{"compound": "In-Ga-Zn oxide (amorphous, 1:3:6 metal atomic ratio)", "system": "H atom (neighbours Zn at 1.62 Å (which has 3 O), Zn at 1.86 Å (4 O); nearest O at 2.32 and 2.71 Å) at an O vacancy with one H 3.6 Å away (charge -1; as H on metal; the missing O was bonded to 4 Zn; the metals nearest to the vacant site are Zn at 1.6 Å, In at 1.6 Å, Zn at 1.9 Å, Zn at 3.3 Å and Zn at 3.5 Å)", "method": "LAK on r²SCAN geometries", "remark": "such values missed their lab check, which had only other elements; a learned potential made the glass; metals trap two of the electrons, and in HSE06 such forms are almost never as stable as charge +1", "C_Q(²H) [MHz]": 0.064, "quadrupolar asymmetry parameter η_Q": 0.36}